Simulation summary

Within transition-state theory on rev-vdW-DF2//r2SCAN+rVV10, the reaction O-H* + RuO4 → O-RuO3(OH)* on hydroxylated monoclinic HfO2(-111), with 2.3 terminal OH and 2.3 bridging OH per nm² (1.31 nm² cell, gas at 10 Pa) (remark: this method missed its lab check on sticking probabilities; a lower path may exist; the adsorbed and transition states count from slightly different forms of the surface; the reference surface relaxed to a lower form; the surface rearranged as it relaxed) is found to have an activation energy of the reaction from the adsorbed state, from the local Arrhenius slope at 250 °C of 1.01 eV, a log10 of the forward rate constant from the adsorbed state (s⁻¹) at 250 °C of 3.4 and a log₁₀ of the forward reaction rate per surface site (s⁻¹) at 250 °C, back reaction ignored of -0.8.

Within transition-state theory on rev-vdW-DF2//r2SCAN+rVV10, the reaction SiH(NMe2)3 → Si(NMe2)3* + H* (SiH(NMe2)3 = tris(dimethylamino)silane) at a full inhibitor layer of butanethiol (bound by BuSH → C4H9S* + ½ H2; 6.1 per nm²), less one molecule per cell, on bare W(110) (1.48 nm² cell, gas at 10 Pa) (remark: not checked against measurements; from a constrained structure, not a true saddle; the inhibitors move aside, over an unknown barrier; the reference layer relaxed to a lower form; with estimated vibrations) is found to have an activation energy of the reaction from the adsorbed state, from the local Arrhenius slope at 250 °C of 4.17 eV, a log10 of the forward rate constant from the adsorbed state (s⁻¹) at 250 °C of -29.9 and a base-10 logarithm of the reactive sticking coefficient, 250 °C of -44.5.